Simulation summary

LAK on r2SCAN geometries gives an O atom (bonded to 2 In and 1 Ga; 3.80 Å from the defect) at an O vacancy (charge 0; the missing O was bonded to 1 In and 2 Ga; nearest metals Ga at 1.7 Å, In at 2.0 Å, Ga at 2.1 Å, Ga at 3.0 Å and Zn at 3.3 Å) in amorphous InGaZnO₄ quenched at 270 K/ps (remark: such values missed their lab check; a learned potential made the glass) a C_Q(¹⁷O) of 3.71 MHz.
r²SCAN gives an O atom (bonded to 2 In, 1 Ga and 1 Zn at 1.85 to 2.65 Å) in amorphous In-Ga-Zn oxide (In:Ga:Zn = 2:1:1) (defect-free, quenched sample 6) (remark: such values missed their lab check; a learned potential made the glass) a C_Q(¹⁷O) of 3.66 MHz and a quadrupolar asymmetry parameter η_Q of 0.38.
r²SCAN gives an O atom (bonded to 1 Ga and 3 Zn; 3.23 Å from the defect) at an O vacancy (charge 0; the missing O was bonded to 1 Ga and 3 Zn; nearest metals Ga at 1.6 Å, Zn at 1.6 Å, Zn at 1.9 Å, Zn at 2.5 Å and Zn at 3.3 Å) in amorphous phase of In-Ga-Zn-O with 1:3:6 cation stoichiometry (remark: such values missed their lab check; a learned potential made the glass; the sign means little, as η is near 1) a C_Q(¹⁷O) of 3.35 MHz and a quadrupolar asymmetry parameter η_Q of 0.93.
r2SCAN with semicore states predicts that an O atom (bonded to 3 In at 2.02 to 2.16 Å) in amorphous In-Ga oxide (In:Ga = 1:1) (defect-free, quenched sample 1) (remark: such values missed their lab check; a learned potential made the glass) has a C_Q(¹⁷O) of 6.21 MHz.
LAK on r2SCAN geometries predicts that an O atom (bonded to 3 In and 1 Ga; 3.66 Å from the defect) at an O vacancy holding two H (charge +2; as one H on metal and a hydroxyl; the missing O was bonded to 1 In, 1 Ga and 2 Zn; nearest metals Zn at 1.7 Å, Ga at 2.0 Å, Zn at 2.1 Å, In at 3.0 Å and Ga at 3.4 Å) in amorphous phase of In-Ga-Zn-O with 3:1:2 cation stoichiometry (remark: such values missed their lab check; a learned potential made the glass; includes a lasting rearrangement of the glass) has a C_Q(¹⁷O) of -2.47 MHz.
LAK on r2SCAN geometries gives an O atom (bonded to 2 In and 1 Ga; 3.21 Å from the defect) at an O vacancy holding one H (charge -1; as H on metal; the missing O was bonded to 2 In and 2 Zn; nearest metals In at 1.7 Å, Zn at 1.9 Å, Zn at 2.0 Å, Zn at 2.6 Å and Zn at 3.3 Å) in amorphous phase of In-Ga-Zn-O with 1:1:2 cation stoichiometry (remark: such values missed their lab check; a learned potential made the glass; it may ionize in a larger cell; metals trap two of the electrons, and in HSE06 such forms are almost never as stable as charge +1; includes a lasting rearrangement of the glass) a C_Q(¹⁷O) of 2.94 MHz.
r2SCAN with semicore states gives an O atom (bonded to 3 Ga at 1.85 to 2.01 Å) (the higher in coupling of 2 such) in amorphous Ga2O3 (defect-free, quenched sample 2) (remark: such values missed their lab check; a learned potential made the glass) a C_Q(¹⁷O) of 4.86 MHz.
r²SCAN gives an O atom (bonded to 4 Zn; 3.50 Å from the defect) at an O vacancy (charge 0; the missing O was bonded to 1 In and 3 Zn; nearest metals Zn at 1.6 Å, Zn at 1.8 Å, In at 1.9 Å, Zn at 3.1 Å and Zn at 3.2 Å) in amorphous In-Zn-O with In:Zn = 1:3 (remark: such values missed their lab check; a learned potential made the glass; it may ionize in a larger cell; the sign means little, as η is near 1) a C_Q(¹⁷O) of 1.89 MHz and a quadrupolar asymmetry parameter η_Q of 0.99.
HSE06 on r2SCAN geometries gives an O atom (bonded to 1 In, 1 Ga and 1 Zn; 2.00 Å from the defect) at interstitial H (charge -1; as a hydroxyl; nearest metals Ga at 2.4 Å, Zn at 2.7 Å, Ga at 2.8 Å, Zn at 2.8 Å and Zn at 3.0 Å) in amorphous phase of In-Ga-Zn-O with 3:1:1 cation stoichiometry (remark: such values missed their lab check; a learned potential made the glass; it may ionize in a larger cell; metals trap two of the electrons, and in HSE06 such forms are almost never as stable as charge +1; includes a lasting rearrangement of the glass) a C_Q(¹⁷O) of 4.03 MHz.
LAK on r2SCAN geometries predicts that an O atom (bonded to 2 In and 2 Zn at 2.09 to 2.16 Å) in amorphous phase of In-Ga-Zn-O with 4:2:3 cation stoichiometry (no defects, quench #3) (remark: such values missed their lab check; a learned potential made the glass; the sign means little, as η is near 1) has a C_Q(¹⁷O) of -1.76 MHz.